Computed values

Task: estimate the HSE06 result for fluorine substituting for oxygen in amorphous InGaZnO$_{4}$ generated with a cooling rate of 270 K/ps (fourfold oxygen site, bonds before substitution 1.89, 1.95 and 2.10 Å to Zn and 2.17 Å to In, ε$_{F}$ at the CBM, ½F$_{2}$ and ½O$_{2}$ as references) (remark: a learned potential made the glass; not checked against measurements; one site in one model; includes a lasting rearrangement of the glass).
Answer: charged-state formation energy (q = -1) -0.31 eV

Q: What does RPBE on r²SCAN geometries give for the Li interstitial in tungsten silicide in I4/mmm (remark: not checked against measurements; may not be converged with the cell's size)?
A: The Li defect formation energy (reference: elemental bulk Li) is 3.53 eV.

Task: estimate the PBE0-D3(BJ)/SMD//B3LYP-D4 result for hydrolytic cleavage of the silicon–germanium bond of the SiGe model compound Si(GeH$_{3}$)(OH)$_{2}$-GeH$_{3}$ by H$_{3}$O⁺ in aqueous acid (3 extra explicit H2O, [etchant] = 1 M, direct route, no adduct) (remark: this method missed its lab check; the change with temperature is unreliable; probably too high, as the hydronium must stay beside the bond; ωB97M-V's barriers for Ge and SiGe are far above those from measured etch rates).
Answer: log10 of the Eyring rate constant per bond (s⁻¹) at 80 °C and 1 M etchant -7.0 and log10 of the Eyring rate constant per bond (s⁻¹) at 160 °C and 1 M etchant -5.4

Q: What does B2GP-PLYP-D3(BJ)//ωB97X-D3(BJ) give for the gas-phase dissociative ionization e⁻ + EtNH2 → NHEt + H⁺ + 2 e⁻ (parent molecule: ethylamine) (remark: this method's mean absolute error is over its lab check's limit)?
A: The E$_{th}$ (thermochemical, 0 K) is 17.70 eV.

Task: estimate the r²SCAN ΔSCF on r²SCAN+rVV10 geometries result for a Cl atom (in Cl3Hf; bonded to Hf, and to Hf of the surface; one of 2 alike) of reacted HfCl4 (split into Cl3Hf (on Hf and O) and Cl (on Hf)) on hydroxylated monoclinic HfO2(-111), with 2.3 terminal OH and 2.3 bridging OH per nm² (coverage 0.76 per nm²) (remark: its lab check passed, but had no case like this; other products may be lower).
Answer: E$_{B}$(Cl 2p3/2) (adsorbate-free surface E$_{vac}$ = 0, calibrated to one experimental line) 203.83 eV

Task: estimate the HSE06 result for Ge on Zr's site in monoclinic ZrO2 in P21/c (net spin 0 μB at charge 0 and 1 μB at charge -1) (remark: one charge is never the lowest (negative U)).
Answer: ΔQ (0/-1) 4.56 amu^½ Å and max. atomic displacement, 0/-1 0.53 Å

Q: What does RPBE//r²SCAN+rVV10 give for a neutral Ga atom on Si's site in H-covered 4H-SiC(000-1) (0.98 nm² cell) (remark: r2SCAN+rVV10 missed its lab check; a state is metallic, and so sensitive to the k-mesh)?
A: The segregation energy from the sixth atomic layer to the second atomic layer (negative if favourable) is 0.12 eV and the segregation energy from the sixth atomic layer to the fourth atomic layer (negative if favourable) is 0.01 eV.

Task: estimate the ωB97M-V//ωB97X-D3(BJ) result for gaseous InCl(OiPr)⁺ (cation of: chloro(isopropoxo)indium) (remark: the ion is at best metastable).
Answer: ground-state multiplicity 1

Task: estimate the r²SCAN on r²SCAN+rVV10 geometries result for a Ge atom (in Cl2Ge; bonded to 2 Cl, and to Ni of the surface) of reacted GeCl4 (split into Cl3Ge (on Ni and Si) and Cl (on Si)) on clean NiSi(010) (Pnma setting, b the shortest axis) (adsorbate coverage of 0.89 per nm²) (remark: the thin slab distorts; the surface is metastable, as it has a lower form; other products may be lower).
Answer: atoms-in-molecules (AIM) charge on Ge in the ground state 1.03 e, Bader atomic charge q(Ge) in the core-hole final state, hole charge counted 0.85 e and change in adsorbate Bader electron population from the ground state to the core-hole state (overestimates electron transfer) 1.03

Q: What does harmonic transition-state theory on r²SCAN+rVV10//rev-vdW-DF2 give for the reaction Al(CH3)3* + TiBr4* → Al(CH3)3Br* + TiBr3* on Al-terminated γ-TiAl(110) (remark: the same calculation in rev-vdW-DF2 missed its lab check on barriers; the energy of spin polarization is rev-vdW-DF2's; may be too high, as its change with spin is borrowed; the path may rise further; a much lower path may exist; only an estimate, as no saddle converged; the slab's lower magnetic state isn't used)?
A: The log10 of the site-normalized forward rate constant in s⁻¹ at unit coverages, 200 °C is -18.3, the log10 of the site-normalized forward rate constant in s⁻¹ at unit coverages, 300 °C is -12.9, the log10 of the site-normalized forward rate constant in s⁻¹ at unit coverages, 400 °C is -9.2 and the base-10 logarithm of the per-site reverse rate constant in s⁻¹ at 300 °C and unit coverages is -7.8.

Task: estimate the rev-vdW-DF2 result for InCl$_{3}$ on a distorted clean cubic TaN(100) surface (molecular adsorption, coverage 0.65 nm⁻²) (remark: partly dissociated, with a bond stretched by over 18%; the thin slab distorts; the surface is metastable, as it has a lower form; at best metastable, as a reacted form is lower in r2SCAN+rVV10).
Answer: shortest Cl_ads–Ta_surf bond distance 2.47 Å

Task: estimate the PBE0-D3(BJ)//ωB97X-D3(BJ) result for the gas-phase dissociative electron attachment e⁻ + TiMeF → TiMe⁻ + F (remark: not checked against measurements).
Answer: E$_{th}$ (thermochemical, 0 K) 5.64 eV